Task: estimate the DFT (r2SCAN) result for rhombohedral YScO2 (yttrium scandium oxide) (R-3m).
Answer: formation energy per atom -3.16 eV per atom

Task: estimate the r2SCAN+rVV10 result for monoclinic Sc3AsTe2 (C2/m).
Answer: formation energy per atom -1.46 eV per atom

Q: What does DFT (r2SCAN) give for K3V3O8 (P-3m1)?
A: The formation energy per atom is -2.55 eV per atom.

Q: What does DFT (r2SCAN) give for hexagonal Sc2SbTe (P-6m2)?
A: The formation energy per atom is -1.27 eV per atom.

Q: What does rev-vdW-DF2 give for rhombohedral Th2SeI2 (R-3m)?
A: The formation energy per atom is -1.27 eV per atom.

Q: What does DFT (r2SCAN) give for tetragonal intermetallic Fe4Ni5 (P4/mmm)?
A: The formation energy per atom is -0.11 eV per atom.

Q: What does DFT (r2SCAN) give for trigonal GaGeO3 (P-31m)?
A: The formation energy per atom is -1.82 eV per atom.

Task: estimate the r2SCAN+U result for monoclinic Na4Cu3GaO8 (sodium copper gallium oxide) (C2/m).
Answer: formation energy per atom -1.35 eV per atom

Q: What does hybrid DFT (HSE06) give for tetragonal Cd3BeSe4 (cadmium beryllium selenide) (I-42m)?
A: The formation energy per atom is -0.78 eV per atom.

Task: estimate the DFT (r2SCAN) result for tetragonal intermetallic V2Al3 (P4/m).
Answer: formation energy per atom -0.27 eV per atom

Task: estimate the DFT (r2SCAN) result for hexagonal Ni6Ge2B (P-62m).
Answer: formation energy per atom -0.28 eV per atom

Q: What does r2SCAN+rVV10 give for tetragonal GaAlP2 (gallium aluminum phosphide) (P-4m2)?
A: The formation energy per atom is -0.62 eV per atom.